First-principles data

| compound | space group | functional | remark | K3Mg2BiO6–K3Co2BiO6 mixing energy (C2/m endmembers as reference) [meV atom⁻¹] |
|---|---|---|---|---|
| K3MgCoBiO6 | C2 | TM | doubtful: it includes the strain energy of another functional's geometry | 8.072 |